Zr5SbP2 (I4/mcm) by DFT (r2SCAN) => real part of the dielectric function at 633 nm -1.5, imaginary relative permittivity (2nk) at 633 nm 18
La3YAl8 (P3m1) by DFT (r2SCAN) => real part of the dielectric function at 633 nm -2.3, imaginary relative permittivity (2nk) at 633 nm 31
Pd4Sb (Cmmm) by DFT (r2SCAN) => real part of the dielectric function at 633 nm -5.0, imaginary relative permittivity (2nk) at 633 nm 16
TaSbSe4 (C2/m) by r2SCAN+rVV10 => real part of the dielectric function at 633 nm 2.9, imaginary relative permittivity (2nk) at 633 nm 8.3
ZrIn (P4/mmm) by DFT (r2SCAN) => real part of the dielectric function at 633 nm 3.0, imaginary relative permittivity (2nk) at 633 nm 17
V2MoRh (P4/mmm) by DFT (r2SCAN) => real part of the dielectric function at 633 nm -8.5, imaginary relative permittivity (2nk) at 633 nm 37
Ti4Ga5Sn (P4/m) by DFT (r2SCAN) => real part of the dielectric function at 633 nm 3.8, imaginary relative permittivity (2nk) at 633 nm 19
RbYbS2 (R-3m) by r2SCAN+rVV10 => real part of the dielectric function at 633 nm 3.9, imaginary relative permittivity (2nk) at 633 nm 1.0